DFT results

wurtzite aluminium nitride, (Mg$_{Al}$ + Ti$_{Al}$) complex, charge -1, spin 1/2, about Cs symmetry, nucleus: N with 2 Al at 1.84 Å, 1 Ti at 1.90 Å and 1 Mg at 2.07 Å, 1.9 Å from the atom with the most spin
functional: HSE06
isotropic part of the nitrogen-14 hyperfine tensor: -3.61 MHz
¹⁴N anisotropic hyperfine constant b (A∥ = a + 2b): -0.47 MHz
¹⁴N quadrupole coupling constant e²qQ/h: -0.80 MHz
η$_{EFG}$: 0.36
spin-up minus spin-down electron count in the atom's Voronoi cell: -0.008 electrons
s contribution to the site's PAW-sphere spin magnetisation: -0.002 electrons